First-principles data

Task: estimate the r2SCAN on HSE06 geometries result for calcium substituting for hafnium complexed with a lithium interstitial defect in monoclinic hafnium oxide (space group P21/c, #14) (charge 0, spin 1/2, about C1 symmetry, nucleus: O with 3 Hf at 2.11 to 2.15 Å and 1 O at 2.29 Å, 2.29 Å from the atom with the most spin) (remark: this charge is never the stable one).
Answer: quadrupole coupling eQVzz/h of ¹⁷O -6.00 MHz and net spin on the atom (in its Voronoi cell) 0.379 electrons